Calculated properties

formula  symmetry  theory  result
MnNiPd2  P4/mmm  r²SCAN  average volume per atom 13.7 Å^3/atom
Pt5Al3  Pbam  r²SCAN  Pt 5d contribution to N(EF) in states per eV per Pt atom 0.26; Al 3p contribution to N(EF) in states per eV per Al atom 0.22
RbAg2Cd2Cl7  I4/mmm  r2SCAN+rVV10 shifted to the HSE06 gap  calculated offset of the absorption onset above the band gap 2.12 eV; direct absorption onset at α = 10 μm⁻¹ 5.10 eV; direct absorption coefficient at 589 nm 0.00 per μm; limiting efficiency of a 0.5-micrometre-thick solar cell based on the direct absorption spectrum 0.0 %
Sn4SbTe2S  P2/m  r2SCAN+rVV10  Sn 5s contribution to N(EF) in states per eV per Sn atom 0.17; Sn 5p contribution to N(EF) in states per eV per Sn atom 0.19; Sb 5s contribution to N(EF) in states per eV per Sb atom 0.028; Sb 5p contribution to N(EF) in states per eV per Sb atom 0.59; Te 5s contribution to N(EF) in states per eV per Te atom 0.021; Te 5p contribution to N(EF) in states per eV per Te atom 0.35
Y6Fe2Sn  Immm  r²SCAN  density of states at the Fermi level with spin-orbit coupling 0.76 per eV per atom
Mg2AuIn8  P4/mmm  r²SCAN  density of states at the Fermi level with spin-orbit coupling 0.41 per eV per atom
C4HClN2S2  P21/c  r2SCAN+rVV10  S 3p orbital occupancy per atom 3.6; mean energy of the filled sulfur 3p states measured from the valence band edge -4.16 eV; Cl 3p orbital occupancy per atom 5.0; mean energy of the filled chlorine 3p states measured from the valence band edge -4.18 eV
Y(SeO4)Cl  C2/m  r²SCAN  formation energy relative to the convex hull 0.0 meV per atom; E_coh 4.67 eV per atom; volumetric mass density 3.97 g/cm3
Ti4Pt2Ga5  P2/m  r²SCAN  Ti 3d orbital occupancy per atom 2.9; normalized first moment of the occupied Ti 3d projected density of states about EF -1.88 eV; Pt 5d orbital occupancy per atom 8.9; normalized first moment of the occupied Pt 5d projected density of states about EF -4.24 eV; Ga 4s orbital occupancy per atom 1.1; normalized first moment of the occupied Ga 4s projected density of states about EF -6.74 eV
Nb3WS6  P6322  HSE  calculated energy band gap 0.23 eV
Rb3Ac2InO6  C2/m  r²SCAN  E_f -2.35 eV per atom
Sc3NiZn8  R3m  r²SCAN  E_f -0.31 eV per atom
La2Ga2Al  P4/mbm  r²SCAN  reflectivity at 450 nm 56 %; reflectivity at 550 nm 59 %; reflectivity at 633 nm 60 %; reflectivity at 650 nm 60 %
PaUTi2O8  P1  HSE  max. abs. magnetic moment per U atom (within atomic spheres) 1.66 μ_B; max. abs. magnetic moment per Ti atom (within atomic spheres) 0.65 μ_B
ordered Hg0.5Cd0.5Br  R-3m  HSE  calculated minimum direct energy gap 2.99 eV; bandgap calculated with spin–orbit coupling (SOC) 2.07 eV; calculated smallest direct gap including spin–orbit coupling (SOC) 2.98 eV
ordered Ti2Ga2.5Al0.5  P4/m  r²SCAN  real part of the dielectric function at 633 nm 2.8; imaginary part of the dielectric function at 633 nm 21